SnCO4 (I-4)
functional: MACE-MPA-0+D3(BJ) (machine-learned potential)
elastic constant C44: 11.88 GPa
Poisson's ratio (Hill average): 0.341
longitudinal speed of sound in a polycrystal: 3.573 km/s
transverse speed of sound in a polycrystal: 1.755 km/s
elastic Debye temperature: 250.7 K